| formula | space group | theory | E_f [eV atom⁻¹] | measured |
|---|---|---|---|---|
| Ba3In2P4 | Pnnm, no. 58 | r2SCAN meta-GGA | -1.02 | - |
| SrSO4 (strontium sulphate) | P2_1/c, no. 14 | r2SCAN meta-GGA | -2.42 | SrSO4 (Pnma): formation enthalpy = -1453.1 kJ/mol, or -2.5101 eV/atom (298 K) |